Calculated properties

| Formula | Symmetry | Method | Remark | Volume [Å³/atom] |
|---|---|---|---|---|
| Ta2ScYO8 | P2 | GGA-PBEsol | - | 12.1 |
| In3BiSe6 | P21/m | r²SCAN | - | 28.1 |
| Al2MnV | F-43m | SevenNet-0 (machine-learned potential) | - | 13.2 |
| Al2Ag2SO3 | C2 | MACE-MPA-0 (machine-learned potential) | - | 15.0 |
| NiCo3 | P63/mmc | MEAM (force field) | - | 11.0 |
| CoIrMo2 | P4/mmm | GGA-PBEsol | - | 13.6 |
| CaZnPH | P63mc | GGA-PBEsol | - | 16.1 |
| SnCuAg2 | Pmmn | r²SCAN | - | 17.3 |
| Au3TaSeS3 | R3m | GGA-PBEsol | - | 25.6 |
| MnCuRbTeS | C2221 | r²SCAN | not the ground state | 26.0 |
| Cd2RaP2 | I4/mmm | PET-MAD-S 1.6 (machine-learned potential) | - | 26.2 |
| Pd7ScAs2 | I4/mmm | r²SCAN | - | 16.3 |
| Pd2PtFe2Cr | C2/m | PET-OMat-S (machine-learned potential) | - | 14.0 |
| Sb6Se4Te5 | C2/m | rVV10 | - | 31.8 |
| MgCd3S3Se | Pmm2 | DFT-LDA | - | 24.1 |
| AlGa2MgCa | I-4m2 | r²SCAN+rVV10 | - | 20.7 |
| Ca2Ru4B2SnSi3 | I4mm | PET-OMat-S (machine-learned potential) | - | 16.0 |
| Sr2SbBr | I41/amd | r²SCAN | - | 36.6 |
| NiNbMn2Ta2 | C2/m | GGA-PBEsol | - | 14.0 |
| Ga4InPN3Sb | Cm | PET-OMat-S (machine-learned potential) | - | 17.0 |
| Al4GaInAs6 | Cm | GGA-PBEsol | - | 23.7 |
| CaSr5 | P4/mmm | GGA-PBEsol | - | 49.3 |
| VBa2O4 | I4/mmm | r²SCAN | - | 15.2 |
| AlGa2B2P5 | Cm | r²SCAN+D4 | - | 16.3 |